When the reaction [C2H2N3]* + MoO2Cl2 → Cl* + [C2H2N3]MoO2Cl at a full inhibitor layer of 1,2,4-triazole (bound by triazole + OH* → C2H2N3* + H2O; 3.4 per nm²) on a-SiO₂ with an OH site density of 4.1 sites/nm² (supercell area 1.45 nm², p_gas = 10 Pa) is calculated with transition-state theory on rev-vdW-DF2//r2SCAN+rVV10 (remark: not checked against measurements; from a constrained structure, not a true saddle; one patch of a glass that a learned potential made; the slab has a lower form; with estimated vibrations), the lg(r_net / s⁻¹) per site, competing pathways excluded, T = 250 °C is -9.0, the lg(r_net / s⁻¹) per site, competing pathways excluded, T = 400 °C is -7.0 and the lg(r_net / s⁻¹) per site, competing pathways excluded, T = 550 °C is -5.7.